Computed values

Compound, Method, ΔE vs. initial structure [eV]
"Si: the Si(001) surface with 1 As, 2 B and 2 H added, structure c546dc", PBEsol, 0.26
"SiO2: α-quartz with 1 F and 2 H added, in charge state −1, structure 25c781", PBEsol, -0.32
"SiC: 4H-SiC with 1 C, 1 O and 1 P added, in charge state −1, structure b5e0f6", r2SCAN, -0.88
"HfO2: monoclinic HfO2 with 1 Ag, 1 F and 1 H added, in charge state +2, structure 6c94d6", r2SCAN, -1.47
"GaN: GaN with 1 C, 1 Mg and 1 H added, and 2 Ga removed, in charge state +1, structure 2b5931", PBEsol, -2.05
"AlN: AlN with 5 N added, in charge state +2, structure fe63ff", r2SCAN, -0.76
"Ru: the Ru(0001) surface with 1 C, 2 N and 2 H added, structure 06a452", r2SCAN, -0.33
"Al2O3: α-Al2O3 with 1 Hf, 2 O and 1 H added, and 1 Al removed, in charge state +2, structure 66a205", PBEsol, -0.57